Simulation summary

With DFT-r2SCAN, we obtain for rippite (KNbSi2O7) an electron–LO-phonon coupling constant αe of 4.43, an e⁻ polaron binding energy of 337 meV and an average longitudinal optical (LO) phonon energy of 71 meV.
With DFT-r2SCAN, we obtain for rhombohedral erbium oxyfluoride an electron–LO-phonon coupling constant αe of 4.72, an e⁻ polaron binding energy of 313 meV, a valence-band Fröhlich constant of 6.78 and an average longitudinal optical (LO) phonon energy of 62 meV.
With DFT-r2SCAN, we obtain for double perovskite LiSr2ReO6 (space group I4/m) an electron–LO-phonon coupling constant αe of 3.06, an e⁻ polaron binding energy of 205 meV, an electron-polaron mass m_pol of 2.4 m₀ and an average longitudinal optical (LO) phonon energy of 64 meV.
With r2SCAN+rVV10 and r2SCAN, we obtain for orthorhombic K2AgAs (space group Cmcm) an electron–LO-phonon coupling constant αe of 1.32, an e⁻ polaron binding energy of 24 meV, an electron-polaron mass m_pol of 0.59 m₀, a valence-band Fröhlich constant of 2.49, a hole polaron stabilization energy of 46 meV and a m* (hole polaron) of 3.3 m₀.
With DFT-r2SCAN, we obtain for PX-phase PTO an electron–LO-phonon coupling constant αe of 3.10, an e⁻ polaron binding energy of 171 meV, an electron-polaron mass m_pol of 2.4 m₀, a valence-band Fröhlich constant of 3.03, a hole polaron stabilization energy of 168 meV and a m* (hole polaron) of 2.2 m₀.
Calculations on Ge(SO4)2 (space group C2/c) with r2SCAN+rVV10 and r2SCAN yield an electron–LO-phonon coupling constant αe of 2.21, an e⁻ polaron binding energy of 173 meV, an electron-polaron mass m_pol of 1.6 m₀ and an average longitudinal optical (LO) phonon energy of 76 meV.
Calculations on monoclinic Cu2In2SiS6 (space group Cc) with DFT-r2SCAN yield an electron–LO-phonon coupling constant αe of 0.622, an e⁻ polaron binding energy of 15 meV, an electron-polaron mass m_pol of 0.24 m₀, a valence-band Fröhlich constant of 1.62, a hole polaron stabilization energy of 40 meV and a m* (hole polaron) of 1.8 m₀.
With DFT-r2SCAN, we obtain for cubic TiRhBi (space group F-43m) an electron–LO-phonon coupling constant αe of 0.293, an e⁻ polaron binding energy of 9.1 meV, an electron-polaron mass m_pol of 0.80 m₀, a valence-band Fröhlich constant of 0.321, a hole polaron stabilization energy of 10 meV and a m* (hole polaron) of 0.99 m₀.